First-principles data

SevenNet-0 (machine-learned potential) gives Cs2LaBiSe4 (No. 10) a ΔH_f of -1.32 eV per atom.
PBEsol predicts that Li6Ac2AsP3 (No. 8) has a ΔH_f of -0.99 eV per atom.
LDA predicts that Ag4SnSe5 (I4/m) (remark: doubtful: it includes the strain energy of another functional's geometry) has a ΔH_f of -0.09 eV per atom.
SG4 predicts that Ag2CuSnS4 (No. 82) (remark: doubtful: it includes the strain energy of another functional's geometry) has a ΔH_f of -0.19 eV per atom.
PBEsol gives V12As3P (No. 202) a ΔH_f of -0.56 eV per atom.
r2SCAN gives CsZnAs (No. 187) a ΔH_f of -0.57 eV per atom.
BEEF-vdW gives Ag4TeSe2S3 (No. 12) (remark: doubtful: it includes the strain energy of another functional's geometry) a ΔH_f of 0.01 eV per atom.
HSE06 predicts that CaRh2GaGe (No. 107) (remark: doubtful: it includes the strain energy of another functional's geometry) has a ΔH_f of -0.91 eV per atom.
r2SCAN gives TiRu2Ni3Al4 (P4mm) a ΔH_f of -0.70 eV per atom.
HSE06 gives Rh2Pt (No. 62) (remark: doubtful: it includes the strain energy of another functional's geometry) a ΔH_f of -0.01 eV per atom.
LDA gives Sr2IrRhO8 (No. 5) (remark: doubtful: it includes the strain energy of another functional's geometry) a ΔH_f of -1.79 eV per atom.
HSE06 predicts that FePSe (No. 14) has a ΔH_f of -0.08 eV per atom.
r²SCAN+D3(BJ)-ATM gives Ag3SiTe4 (I-42m) a ΔH_f of -0.06 eV per atom.
r2SCAN predicts that Mg2Y3In (No. 164) has a ΔH_f of -0.34 eV per atom.
PBEsol gives FrSnBr3 (Pm-3m) a ΔH_f of -1.32 eV per atom.
r2SCAN predicts that YBiSe (P4/nmm) has a ΔH_f of -1.40 eV per atom.